DFT (r2SCAN) gives the Zn_Nb defect in zeta-niobium pentoxide a r_min(Zn–O), charge state q = -3 of 1.96 Å and an off-center displacement of Zn (charge state -3) of 0.07 Å.
r2SCAN with HSE06 band edges predicts that the Pb_In defect in tetragonal InAlP₂ (space group P4̄m2) (remark: spin-orbit coupling matters here, and is left out; this method missed its lab check) has a (+1/0) level relative to the valence band maximum of 1.43 eV, a donor ionization energy (+1/0) of 0.83 eV, an acceptor ionization energy (0/−1) of 1.85 eV and a (0/−1) level's depth below the conduction band minimum of 0.42 eV.
DFT (r2SCAN) gives the 16 O atoms (those within 4 Å of the defect) at an O vacancy with one H 2.1 Å away (charge +1; as H on metal; the missing O was bonded to 3 Ga; the metals nearest to the vacant site are Ga at 1.9 Å, Ga at 2.2 Å, Ga at 2.4 Å, Zn at 2.6 Å and Zn at 2.7 Å) in amorphous GaZnO_x (Ga/Zn = 1/2) (remark: not checked against measurements; a learned potential made the glass; without the cell's charged background, about 0.2 eV higher per unit of positive charge) an average initial-state O 1s core-level binding energy shift relative to the same atoms in the defect-free structure of 0.13 eV.
DFT (PBEsol) gives antimony diffusing interstitially in monoclinic zirconia (path: the lowest for long-range travel within one plane, charge -1) (remark: a rival form or path lies close; not checked against measurements) a pressure derivative of the migration barrier, dE_m/dP of 0.3 Å³, a strain derivative of the migration barrier for biaxial strain in the (001) plane (tensile positive) of -169 meV/% and a strain sensitivity of the diffusion (migration) barrier, ∂Em/∂ε, uniaxial stress along [100], tension positive of 52 meV/%.
r2SCAN+rVV10//rev-vdW-DF2 predicts that the reaction Sc(Me-amd)Cp2* → ScCp2* + Me-amd* on Sc/Si-terminated ScSi(010) (axes c < a < b) (Me-amd: N,N'-dimethylacetamidinate) (remark: this method puts whole depositions too far uphill; an adsorbate's ring lies on the surface, and has nearly left its metal) has a ΔE_rxn (species adsorbed separately) of -0.22 eV.
DFT (PBEsol) predicts that In at the coincidence interface of Mo(110) with Ru(0001) (one solute atom per 1.05 nm², matched at 15:16 surface cells, rotated by 24.7°, Ru strained by 3% and 0.9%) (remark: not checked against measurements; an idealized interface, with no sites tried inside the Ru) has a segregation energy at the preferred site with respect to the substitutional position in bulk Mo (negative = exothermic) of -0.46 eV.
r2SCAN ΔSCF on r2SCAN+rVV10 geometries predicts that a C atom (in C9H24N3Zr; bonded to 3 H and N; one of 3 alike) of the adsorbed product of the step Zr(NEtMe)4 → Zr(NEtMe)3* + NEtMe* on bare TiN(100) (coverage 0.86 per nm²) (remark: not checked against measurements; the product may have lower forms) has an initial-state part of the C 1s shift (relative to C bonded to 3 H and N in gaseous Zr(NEtMe)4, a mean over 4 such atoms, after adding the adsorbate-free surface's work function) of 0.50 eV.
hybrid DFT (HSE06) predicts that F on O's site next to Sc on Hf's site in HfO2 (space group Pca21) (charge -1, spin 1/2, on the O site with 3 Hf at a mean 2.10 Å, about C1 symmetry, nucleus: F with 1 Sc at 2.14 Å and 2 Hf at 2.18 to 2.32 Å, part of the defect, 2.32 Å from the atom with the most spin) (remark: this charge is never the stable one; the electron may be partly the host's own; in a test radical the isotropic part was over 25% off the all-electron value) has a ¹⁹F isotropic hyperfine interaction A_iso of 269 MHz and an axial component b of the fluorine-19 hyperfine interaction (A∥ = a_iso + 2b) of 33.2 MHz.
hybrid DFT (HSE06) gives the Mn_Ga–P_N center in wurtzite gallium nitride (charge +1, spin 3/2, about Cs symmetry, nucleus: Mn with 3 N at 1.88 to 1.89 Å and 1 P at 2.21 Å, part of the defect and with the most spin) (remark: transition-metal guests' couplings missed their lab check; the orbital term is left out, and may be large) an isotropic ⁵⁵Mn HFC a_iso of -67.4 MHz and a dipolar part T of the ⁵⁵Mn hyperfine interaction (A∥ = a_iso + 2T) of -8.86 MHz.
DFT (r2SCAN) gives Al on Si's site next to interstitial O in 4H-SiC (space group P63mc) (in its lowest form at each charge) (remark: not checked against measurements) a lowest eigenvalue of the elastic dipole tensor in charge state 0 (positive for lattice expansion) of 12.4 eV, a median of the three elastic dipole tensor eigenvalues for the defect with charge 0 (positive when the crystal tends to expand) of 12.7 eV and a maximum eigenvalue of the elastic dipole tensor Pij for q = 0 (positive = expansive) of 30.5 eV.
DFT (r2SCAN) gives Y impurity in cubic trinickel silicide (space group Pm3̄m) (chemical potentials bounded by the elemental phases or spontaneous vacancy formation, competing compounds not considered) (remark: this method missed its lab check) an equilibrium activation energy for diffusion by the Ni vacancy mechanism, relative to its most stable site (Ni-rich limit) of 4.20 eV and a Si-rich equilibrium activation enthalpy of diffusion via V_Ni, with its most stable site as the zero of energy of 1.60 eV.
DFT (r2SCAN) predicts that an O atom (bonded to 3 In and 1 Ga; 3.37 Å from the defect) at an O vacancy (charge +2; the missing O was bonded to 3 In; nearest metals In at 2.2 Å, In at 2.3 Å, In at 2.5 Å, In at 3.4 Å and In at 3.4 Å) in amorphous InGaO_x (In/Ga = 2/1) (remark: not checked against measurements; a learned potential made the glass; without the cell's charged background, about 0.2 eV higher per unit of positive charge; with the core hole its sign may differ) has an initial-state chemical shift of the O 1s binding energy from its mean in the defect-free film of 0.02 eV and an initial-state O 1s core-level binding energy shift relative to the same atom in the defect-free structure of 0.03 eV.
collision-limit rate theory on ωB97M-V//ωB97X-D3(BJ) predicts that the gas-phase ligand exchange Rh(CH2CHCH2)(CO)2 + Ga(CH3)3 → Rh(CH3)(CO)2 + Ga(CH2CHCH2)(CH3)2 (remark: not checked against measurements; no saddle was found, and the real rate may be far lower) has a log10 of the upper-bound bimolecular rate constant in cm³/(molecule·s) at 100 °C (high-pressure limit) of -30.2, a log10 of the upper-bound bimolecular rate constant in cm³/(molecule·s) at 200 °C (high-pressure limit) of -25.4, a log10 of the upper-bound bimolecular rate constant in cm³/(molecule·s) at 300 °C (high-pressure limit) of -22.3 and a log10 of the upper-bound bimolecular rate constant in cm³/(molecule·s) at 400 °C (high-pressure limit) of -20.1.
RPBE on r2SCAN+rVV10 geometries gives Cs adatom on free-standing 1L 1H-WSe₂ with a WSe6 nanopore (one W and all six Se bonded to it absent) (remark: not checked against measurements; the empty opening is metastable; leaving the opening costs more) a penetration barrier through the sheet from the landing site of 1.48 eV.
DFT (r2SCAN) gives interfacial Hf in the Mo(110)/N-TiN(111) coincidence interface (N-terminated TiN) (A = 0.98 nm² per solute, coincidence lattice of 14:13 surface meshes, azimuthal rotation 0.8°, TiN strained by 0.2% and -2.7%) (remark: not checked against measurements; an idealized interface, with no sites tried inside the TiN) a segregation energy at the preferred site with respect to the substitutional position in bulk Mo (negative = exothermic) of -1.50 eV.
transition-state theory on rev-vdW-DF2 with r2SCAN+rVV10's prefactor predicts that a lone Cr ad-atom directly on NiAl(110), with no layer in between (remark: the same calculation in r2SCAN+rVV10 missed its lab check on barriers) has a surface-diffusion hop rate per path, lowest-barrier direction, 25 °C of 3.9e+07 s⁻¹, a surface-diffusion hop rate per path, lowest-barrier direction, 100 °C of 3.8e+08 s⁻¹, a surface-diffusion hop rate per path, lowest-barrier direction, 250 °C of 5.2e+09 s⁻¹ and a surface-diffusion hop rate per path, lowest-barrier direction, 400 °C of 2.2e+10 s⁻¹.